First-principles data

When IrMn2 in Cmmm, No. 65 is calculated with r²SCAN, the magnetization M is 0.00 μ_B/atom.
We ran r²SCAN on a (0001) slab of GeLiZn in P-6m2, No. 187 and found that its r²SCAN adsorption energy E_ads of molecularly adsorbed H2O is -0.60 eV.